DFT results

Formula	Symmetry	System	Theory	Remark	Result
HfN2Zn	R-3m, No. 166	-	r²SCAN	-	net moment 0.00 μB/atom
K2InGaSn4	Cc	temperature: 600, carriers: holes, doping: 19	r2SCAN's bands with HSE06's correction to the gap (with spin-orbit coupling)	-	theoretical band gap with spin-orbit coupling 0.78 eV
B6O	R-3m	-	a fit to the RPA's screening (on r2SCAN's bands)	-	inverse range of the screening 1.50 Å⁻¹
ReScW3	R3m, No. 160	-	r2SCAN, with independent particles	-	film's extinction coefficient k at 365 nm 3.42; film's refractive index n at 365 nm 3.23
Ni12B3P	Pm	(021) surface, no spin	PBEsol	-	surface energy 2.49 J/m2
Ba16GeO17	P1	-	r2SCAN+rVV10 with independent particles and HSE06's gap, at long wavelengths	-	long-wave birefringence by independent particles 0.003; long-wave refractive index by independent particles 1.98
Zn2Sn2AsP3	C2	(210) surface	r²SCAN	-	surface energy 0.82 J/m2
F9TiTl5	Pmc2_1, No. 26	-	DD-r2SCANH with spin-orbit coupling	-	excess of the least direct gap over the band gap by DD-r2SCANH 0.04 eV
(0001)-oriented Fe2MgO6Pd surface	R3, No. 146	-	r2SCAN+U	may be polar	surface energy 1.31 J/m2
Nb4MoBe2Si	I4/mcm	spin-orbit: if heavy	r²SCAN	-	resistivity at 300 K of a square wire 8 nm wide in r2SCAN, with any correction for spin-orbit coupling 87.1 μΩ cm
Cu4Ge4LiMg4	P-43m, No. 215	-	r2SCAN+rVV10, from the optical spectrum	-	plasma energy of the free electrons 5.91 eV
AsCo2Mn	Fm-3m, No. 225	-	r²SCAN	-	bulk modulus 197 GPa
CdMnO3	Pnma, No. 62	-	r2SCAN+U	-	shear modulus 104 GPa; Young's modulus 265 GPa
BaMg4N4Sr	P-3m1, No. 164	-	r²SCAN	-	energy of formation -0.81 eV/atom
CuBe3AlTe5	P1	temperature: 300	Boltzmann equation in r2SCAN+rVV10	-	mean lattice thermal conductivity in r2SCAN with dispersion forces at 300 K 17.8 W/(m K); lattice thermal conductivity in its worst direction at 300 K by the Boltzmann equation in r2SCAN 17.36 W/(m K); ratio of the best direction's lattice thermal conductivity to the worst's at 300 K by the Boltzmann equation in r2SCAN 1.06; mean width of the phonons, as a share of their frequency, at 300 K by the Boltzmann equation in r2SCAN 1.26 %; share of the lattice thermal conductivity that is tunnelling between modes at 300 K by the Boltzmann equation in r2SCAN 0.36 %
ScSe2Tl	P6_3/mmc, No. 194	temperature: 300, bands: hse06, carriers: electrons, doping: 19	phonons at Γ and the response to a field (r2SCAN+rVV10)	-	static permittivity, as AMSET was given it 24.9; polar phonon's effective energy 23 meV